Calculated properties

| compound | space group | system | functional | remark | result |
|---|---|---|---|---|---|
| monoclinic ZrO2 | P21/c | vanadium (V, which isn't a vacancy) on Zr's site, charge -1, spin 1, about C1 symmetry, nucleus: O with 1 V at 2.02 Å and 2 Zr at 2.03 to 2.13 Å, 2.02 Å from the atom with the most spin | HSE06 | - | ¹⁷O A-tensor eigenvalue of smallest magnitude -1.19 MHz; intermediate-magnitude principal value of the ¹⁷O hyperfine tensor 1.47 MHz; principal component of A(¹⁷O) with the largest absolute value 3.07 MHz; core-polarization contribution to the ¹⁷O isotropic hyperfine coupling constant -0.19 MHz |
| monoclinic HfO2 | P21/c | Nb substitutional on Hf next to a S substitutional on O, charge 0, spin 1/2, on the O site with 3 Hf at a mean 2.08 Å, about C1 symmetry, nucleus: Hf with 7 O at 2.04 to 2.25 Å, 3.35 Å from the atom with the most spin | r²SCAN on HSE06 geometries | - | atomic spin population (Voronoi partitioning) 0.007 electrons |
| the reaction Hf(NH2)F2* → Hf(NH)F2* + H* on Hf/N-terminated HfN(100) | - | - | optB88-vdW//rev-vdW-DF2 | this method puts whole depositions too far uphill | ΔE_rxn (species adsorbed separately) -0.33 eV |
| N2TaTi | I41/amd | V_N–H complex, 3 Ti and 3 Ta around the hydrogen atom | r²SCAN | the real crystal is probably full of vacancies, unlike this ideal one; rough, from a coarse k-mesh | relaxation volume 0.0 Å^3 |
| (001) surface of SnF4 | - | reaction Sn(OH)4* → Sn vacancy + Sn(OH)4(g) at a top Sn atom (originally bonded to 6 F), surface unit cell of 1.65 nm² | HSE06-D3(BJ)//r²SCAN+rVV10 | not checked against measurements; a state is an ion pair, not a neutral adsorbed molecule | energy cost of releasing the etch product from the surface into the gas phase 5.42 eV |
| In-Zn-O in the amorphous phase (In:Zn at. ratio 1:3) | - | O atom (bonded to 2 In and 1 Zn; 2.60 Å from the defect) at an O vacancy holding one H (charge +1; as H on metal; the missing O was bonded to 3 In and 1 Zn; nearest metals In at 2.0 Å, In at 2.3 Å, Zn at 2.6 Å, In at 2.7 Å and In at 3.6 Å) | LAK on r²SCAN geometries | such values missed their lab check; a learned potential made the glass | C_Q(¹⁷O) -2.91 MHz |
| In-Zn-O in the amorphous phase (In:Zn at. ratio 2:1) | - | O atom (neighbours Zn at 1.94 Å (which has 4 O), In at 2.05 Å (4 O), In at 2.10 Å (5 O); 3.28 Å from the defect) at an O vacancy holding one H (charge +1; as H on metal; the missing O was bonded to 1 In and 2 Zn; nearest metals Zn at 1.9 Å, In at 1.9 Å, Zn at 2.4 Å, In at 3.4 Å and In at 3.5 Å) | LAK ΔSCF on r²SCAN geometries | not checked against measurements; a learned potential made the glass; without the cell's charged background, about 0.2 eV higher per unit of positive charge | core-electron binding energy shift ΔCEBE of O 1s from the O mean in the defect-free film -0.19 eV |
| parallel-oriented InS-on-ZrSe2 heterobilayer (GaSe-type InS), AbC-AbbA | - | atomic planes listed from the bottom, A/B/C for anions, layers strained to share one in-plane unit cell | r²SCAN+rVV10 | not checked against measurements | Γ-point valence band edge referenced to the upper vacuum level -6.090 eV; layer 1 character of the valence-band maximum (bottom layer = 1) 100 %; layer 2 character of the valence-band maximum (bottom layer = 1) 0.00 %; vacuum-aligned CBM at M (top-side vacuum reference) -5.158 eV; projected weight of the lowest-energy conduction band state on layer 1 from the bottom 99 %; projected weight of the lowest-energy conduction band state on layer 2 from the bottom 1 % |
| O vacancy with added N near the Al2O3/GaN(0001) interface | - | amorphous Al2O3 on GaN(000-1) (N face), interface no. 2, 1.1 Å from the interface into the Al2O3 | HISS | one site in one model; shallow levels aren't counted | q(EF = E_VBM), GaN 1 e; stable charge state for the Fermi level at the GaN conduction band minimum -1 e |
| clean Ir(111) | - | ordered monolayer of the alcohol C12H26O (R-OH → RO* + ½ H2, R = dodecyl), packing density 3.93 molecules/nm², 1 per supercell | optB88-vdW on rev-vdW-DF2 geometries | not checked against measurements; a thicker slab probably binds a little more strongly | monolayer formation energy per molecule from the uncoated substrate and the vapor (negative values favorable) -1.43 eV |
| O_i defect in amorphous In-Ga oxide, cation ratio In:Ga = 1:1 | - | site whose q = 0 optimized structure is a peroxide, cation distances 2.00 Å (Ga) and 2.16 Å (In) for one O, 2.22, 2.34 and 2.53 Å (all In) for the other, n-type limit with EF at the CBM, ½O2 reservoir | HSE06 | a learned potential made the glass; not checked against measurements, and a related check on crystals missed; a single hole may be bound too weakly; one site in one model; includes a lasting rearrangement of the glass | E_f (q = -1) 0.48 eV |
| a Ge vacancy near the interface of SiO2 on Si0.5Ge0.5(001) strained to Si | - | 9.0 Å into the Si0.5Ge0.5 from interface 2, at a site bonded to 2 Ge + 2 Si | HSE06 | one site in one model; one charge is only metastable; a nearby site is lower; a lower state of another sort isn't counted; the defect moves or rebonds away from this site; not converged with the cell's size; this method missed its lab check; includes rebonding | vertical transition level relative to the valence band maximum of Si0.5Ge0.5, q = -2 → -3 1.37 eV; energy gained by relaxing the defect in charge state -3 from the geometry of charge state -2 0.31 eV; vertical transition level relative to the valence band maximum of Si0.5Ge0.5, q = -3 → -2 0.93 eV; energy gained by relaxing the defect in charge state -2 from the geometry of charge state -3 0.13 eV; ΔQ = (Σ mi ΔR_i²)^½ between charge states -2 and -3 15.7 amu^½ Å |
| V2N | P-31m | Be migration by the vacancy mechanism, on V's site, paired with a vacancy of V | r²SCAN | not checked against measurements; a structure wasn't relaxed in its final electronic state; activation energies built on it missed their lab check | migration energy along [001] 2.55 eV; upper bound on the barrier to 3D long-range migration, Em 2.62 eV; highest transition-state energy among the impurity hops, referenced to the ground-state impurity–vacancy complex 1.14 eV |
| van der Waals heterostructure of monolayer SnS2 on polar monolayer Al2Se3 (α-In2Se3 structure) | - | 1×1 SnS2 on the octahedral side of a 1×1 polar layer, the latter strained to match with its dipole pointing away from the interface | rev-vdW-DF2 with spin-orbit coupling | not checked against measurements | Γ-point valence band edge referenced to the upper vacuum level -6.439 eV; layer 1 character of the valence-band maximum (bottom layer = 1) 100 %; layer 2 character of the valence-band maximum (bottom layer = 1) 0.00 %; vacuum-aligned CBM at M (top-side vacuum reference) -5.453 eV; projected weight of the lowest-energy conduction band state on layer 1 from the bottom 6 %; projected weight of the lowest-energy conduction band state on layer 2 from the bottom 94 % |
| Pt2Si | I4/mmm | free-standing 0.41 nm thick (112) film, 2 atomic layers, 300 K, current along [11-1] | r²SCAN | not checked against measurements | G_ball/W (ΔEF = -0.2 eV) 5.67 G₀/nm; G_ball/W (ΔEF = -0.1 eV) 5.46 G₀/nm; G_ball/W (ΔEF = +0.1 eV) 5.90 G₀/nm; G_ball/W (ΔEF = +0.2 eV) 5.77 G₀/nm |
| Ru | P63/mmc | ordered alloy with Be substituting for 1 of 16 Ru atoms, neutral Ru15Be supercell, space group P-6m2, uniaxial tension along [0001], all other stress components relaxed | PBEsol | not checked against measurements; earlier instabilities weren't tested; the pure host has one before its peak | ideal tensile strength (first maximum of the true stress) 35.9 GPa; critical engineering strain εc at peak tensile stress 12.5 %; change in ideal tensile strength relative to the pure host -24.8 % |
| a shorted capacitor of wurtzite Al0.67Sc0.33N (0001) between Mo(110) electrodes | - | 8 cation planes thick, ordered alloy with zigzag chains of the rarer cation, bcc Mo strained to fit the film, abrupt single-domain model, with Sc in place of all the outermost cations at its top interface, polarized toward the top interface, planes counted from the interface that the polarization points away from | r²SCAN+rVV10 | not checked against measurements | N(EF) in cation plane 7 0.0055 per eV per cation; N(EF) in cation plane 8 0.096 per eV per cation |
| In-Ga-O in the amorphous phase (In:Ga at. ratio 2:1) | - | O atom (bonded to 3 In and 1 Ga; 3.64 Å from the defect) at interstitial H (charge -1; as a hydroxyl; nearest metals In at 2.5 Å, In at 2.7 Å, In at 2.7 Å, In at 2.7 Å and In at 2.8 Å) | HSE06 on r²SCAN geometries | such values missed their lab check; a learned potential made the glass; metals trap two of the electrons, and in HSE06 such forms are almost never as stable as charge +1; includes a lasting rearrangement of the glass; the sign means little, as η is near 1 | C_Q(¹⁷O) -2.89 MHz |
| dissociation of adsorbed MoOCl3 into adsorbed MoOCl2 and Cl on CO-precovered Mo(110) (10.7 CO per nm²) | - | 1.12 nm² surface supercell | r²SCAN+rVV10//rev-vdW-DF2 | the same calculation in rev-vdW-DF2 missed its lab check on clean surfaces' barriers; an adsorbed state may be short-lived; it may split as it lands; the saddle has no imaginary mode on a rigid slab; the top lies below the separated reactants or products | forward activation barrier from the adsorbed reactant -0.18 eV |
| NbN | P-6m2 | Ge migration by the interstitial mechanism | PBEsol on r²SCAN geometries | not checked against measurements | in-plane migration barrier, (001) plane 2.34 eV; upper bound on the barrier to 3D long-range migration, Em 3.77 eV; formation energy of the highest transition state for Ge migration, referenced to bulk Ge 11.80 eV; E_int − E_min, with E_int for the true interstitial and E_min for the lowest-energy form, on a host site 1.69 eV; activation energy for migration as a true interstitial, with no stop on a host atom's site 1.89 eV |
| Si3Ge (P-4m2) with Se on 2.08% of the Si sites (7.5×10²⁰ cm⁻³) | - | ordered alloy, periodic array of neutral dopants, site beside 2 Si and 2 Ge, at the undoped r2SCAN lattice, site symmetry mm2, no spin-orbit coupling | HSE06 on r²SCAN geometries | not checked against measurements | calculated undoped host band gap 0.908 eV |
| In-Ga-O in the amorphous phase (In:Ga at. ratio 1:2) | - | O atom (neighbours Ga at 2.01 Å (which has 5 O), Ga at 2.07 Å (4 O), Ga at 2.11 Å (3 O), In at 2.17 Å (6 O); 2.64 Å from the defect) at an O vacancy holding one H (charge 0; as H on metal; the missing O was bonded to 3 Ga; nearest metals Ga at 1.6 Å, Ga at 1.9 Å, Ga at 2.3 Å, In at 3.3 Å and In at 3.7 Å) | HSE06 on r²SCAN geometries | not checked against measurements; a learned potential made the glass; it may ionize in a larger cell; this form is never the stable one in HSE06 | ¹⁷O isotropic hyperfine coupling constant -143 MHz; ¹⁷O hyperfine tensor eigenvalue closest to zero -124 MHz; ¹⁷O hyperfine principal value (intermediate in magnitude) -125 MHz; principal value of A(¹⁷O) with the largest magnitude -181 MHz |
| α-cristobalite SiO2(101) with 4.9 single silanols per nm² | - | band of the bend of OH bonded to Si (mixed with the Si-O stretch of OH bonded to Si; one mode per cell) at the reacting site before the step O-HfCl3* + MeOH → O-HfCl2(OMe)* + HCl (earlier: HfCl4 binds at O-H and loses Cl as HCl), 1.6 nm² cell | r²SCAN+rVV10 | such values missed their lab check in r2SCAN+rVV10 | harmonic normal-mode frequency 911 cm⁻¹ |
| AsB | F-43m | strained along the (111) plane normal, no lateral cell relaxation | r²SCAN | - | dilatation at 16.5% applied strain in tension 16.5 %; dilatation at 18% applied strain in tension 18.0 % |